First-principles data

IrFe2OsTa4 (No. 166), under uniaxial strain of -1.2% in the [0001] direction by GGA-PBE => calculated band gap 0.00 eV
NbPI (No. 187), (0001) biaxial strain, ε = +1% by PBE+D3(BJ) => calculated band gap 0.00 eV